DFT results

HSEsol gives the (100) surface of In2GaAs2Sb (I-4m2) (10.7 Å film) a calculated bandgap energy of 0.93 eV.

vdW-DF-cx predicts that MgCd4Se5 (Cm) has a hole eff. mass (directional harmonic avg.) of 0.262 m_e.

PBEsol predicts that the (110) tetragonal Y$_2$PdAg surface (P4/mmm, no. 123) (19.8 Å slab) (remark: doubtful) has a DOS within ~0.2 eV of E$_F$ of 0.728 states/eV per atom.

PET-OMAD-S (machine-learned potential) predicts that orthorhombic Bi$_4$S$_3$Se$_3$ (Pmc2$_1$, no. 26) has an E$_{form}$ of -0.38 eV per atom.